First-principles data

Compound & Symmetry & Functional & E_form [eV per atom] \\
\hline
Mg-Ru-Pt-Al compound MgRuPtAl & F-43m & PBEsol & -0.65 \\